DFT results

We ran PBEsol+DMFT on Fe5Rh3 [Im-3m, no. 229] and found that its maximum dynamically screened moment of a d shell in the paramagnetic state is 2.596 Bohr magnetons and its largest equal-time local magnetic moment of any d shell is 2.812 Bohr magnetons. When the (100) surface plane of KNa2CrO4 [I-42m, no. 121] (8.6 Å thin film) is calculated with PET-OMat-S (machine-learned potential), the surface energy γ is 0.47 J m⁻². When the (001) surface plane of Sn3AsTe2 [C2/m, no. 12] (19.7 Å thin film) is calculated with PBEsol, the E_vac − EF is 4.59 eV. We ran rev-vdW-DF2 on ordered Si0.5Ge0.5S2 [I41/a, no. 88] and found that its electron effective mass is 0.34 m_e. We ran SevenNet-l3i5 (machine-learned potential) on the neutral N_i defect in Y3Sc5N8 [Cm, no. 8] (32-atom supercell, elemental reference states) and found that its formation energy E_f is 2.09 eV. When the (110) surface plane of Sc2Ag2Al [Cmmm, no. 65] (4.2 Å thin film) is calculated with r2SCAN, the DOS near EF (about ±0.2 eV) is 0.856 states/eV per atom. When the (11-20) surface plane of CsO3Br [R3m, no. 160] (6.4 Å thin film) is calculated with HSE06, the ionization potential is 7.31 eV. When the (10-10) surface plane of LaRhIn [P-62m, no. 189] (19.6 Å thin film) is calculated with r2SCAN, the mean distance to the closest neighbouring atom is 2.879 Å, the separation of the film's two opposite outermost atomic planes is 18.34 Å and the shortest nearest-neighbor distance is 2.740 Å.